At the r2SCAN level, the (112) face of tetragonal Ni4PdPt3 (space group #123) (remark: on (112), with the saddle 0.18 eV below the gas) shows a kinetic barrier to dissociative adsorption of H2 gas with the r2SCAN meta-GGA of 0 eV. According to the study of a molecule's splitting in DFT (r2SCAN, on a path from the gas that only a learned potential relaxed), the (11-22) surface of Zr5Pb3Te (space group P63/mcm) (remark: on (11−22)) has a kinetic barrier to dissociative adsorption of H2 gas with the r2SCAN meta-GGA of 0 eV. At the r2SCAN level, the (210) surface of NbRhP (space group Pnma) (remark: on (210), with the saddle 0.21 eV below the gas) shows a kinetic barrier to dissociative adsorption of H2 gas with the r2SCAN meta-GGA of 0 eV. At the the study of a molecule's splitting in DFT (r2SCAN, on a path from the gas that only a learned potential relaxed) level, the (10-10) surface of Fe6Ge2B (space group P-62m) (remark: on (10−10)) shows a kinetic barrier to dissociative adsorption of H2 gas with the r2SCAN meta-GGA of 0 eV. At the r2SCAN level, the (001) face of monoclinic Mg3NiGa3 (space group #12) (remark: on (001), next to Ga and Mg) shows a kinetic barrier to dissociative adsorption of H2 gas with the r2SCAN meta-GGA of 0.556 eV, a DFT-r2SCAN transition-state energy for bond cleavage in H2 of 0.56 eV and an energy of dissociatively adsorbed H2 with adjacent fragments, using the r²SCAN functional of -0.24 eV. At the r2SCAN level, the (112) face of orthorhombic W2CoB2 (space group #71) (remark: on (112), with the saddle 0.53 eV below the gas) shows a kinetic barrier to dissociative adsorption of H2 gas with the r2SCAN meta-GGA of 0 eV. According to r2SCAN, the (010) face of triclinic Fe2(CH4N2S)2(NO)4(S2O3) (space group #2) (remark: on (010), next to Fe) has a kinetic barrier to dissociative adsorption of H2 gas with the r2SCAN meta-GGA of 1.543 eV and a DFT-r2SCAN transition-state energy for bond cleavage in H2 of 1.54 eV. According to r2SCAN, the (100) surface of CdAs2 (space group P21/c) (remark: on (100), next to As and Cd) has a kinetic barrier to dissociative adsorption of H2 gas with the r2SCAN meta-GGA of 1.035 eV, an energy of dissociatively adsorbed H2 with adjacent fragments, using the r²SCAN functional of 0.56 eV and a DFT-r2SCAN transition-state energy for bond cleavage in H2 of 1.04 eV. At the r2SCAN level, the (110) surface of Ba8IrO2 (space group C2/m) (remark: on (110), next to Ba) shows a kinetic barrier to dissociative adsorption of H2 gas with the r2SCAN meta-GGA of 0.093 eV, an energy of dissociatively adsorbed H2 with adjacent fragments, using the r²SCAN functional of -1.26 eV and a DFT-r2SCAN transition-state energy for bond cleavage in H2 of 0.09 eV. At the r2SCAN level, the (20-1) surface of Ca3PdGe3 (space group C2/m) (remark: on (20−1), next to Ca and Pd) shows a kinetic barrier to dissociative adsorption of H2 gas with the r2SCAN meta-GGA of 0.436 eV, a r2SCAN H2* dissociation barrier of 0.53 eV, a DFT-r2SCAN transition-state energy for bond cleavage in H2 of 0.44 eV and an energy of dissociatively adsorbed H2 with adjacent fragments, using the r²SCAN functional of 0.41 eV. At the r2SCAN level, the (10-11) face of rhombohedral Pd4Sb3Te5 (space group #146) (remark: on the Te side of (10−11), next to Pd) shows a kinetic barrier to dissociative adsorption of H2 gas with the r2SCAN meta-GGA of 0.934 eV and a DFT-r2SCAN transition-state energy for bond cleavage in H2 of 0.93 eV. According to r2SCAN, the (31-1) face of monoclinic Ni5Pt2 (space group #12) (remark: on (31−1), with the saddle 0.20 eV below the gas) has a kinetic barrier to dissociative adsorption of H2 gas with the r2SCAN meta-GGA of 0 eV. According to r2SCAN, the (110) face of tetragonal CdSnBi2 (space group #122) (remark: on (110), next to Bi and Sn) has a kinetic barrier to dissociative adsorption of H2 gas with the r2SCAN meta-GGA of 1.12 eV, a DFT-r2SCAN transition-state energy for bond cleavage in H2 of 1.12 eV and an energy of dissociatively adsorbed H2 with adjacent fragments, using the r²SCAN functional of 0.10 eV. At the r2SCAN level, the (010) face of orthorhombic Ba7In3O2 (space group #65) (remark: on the BaIn side of (010), next to Ba) shows a kinetic barrier to dissociative adsorption of H2 gas with the r2SCAN meta-GGA of 0.179 eV. According to r2SCAN, the (001) face of monoclinic Cs3Au (space group #12) (remark: on (001), next to Au and Cs) has a kinetic barrier to dissociative adsorption of H2 gas with the r2SCAN meta-GGA of 0.695 eV, an energy of dissociatively adsorbed H2 with adjacent fragments, using the r²SCAN functional of 0.17 eV and a DFT-r2SCAN transition-state energy for bond cleavage in H2 of 0.69 eV. At the r2SCAN level, the (20-1) surface of Mg3CuGa3 (space group C2/m) (remark: on (20−1), next to Ga and Mg) shows a kinetic barrier to dissociative adsorption of H2 gas with the r2SCAN meta-GGA of 0.73 eV, an energy of dissociatively adsorbed H2 with adjacent fragments, using the r²SCAN functional of -0.16 eV and a DFT-r2SCAN transition-state energy for bond cleavage in H2 of 0.73 eV.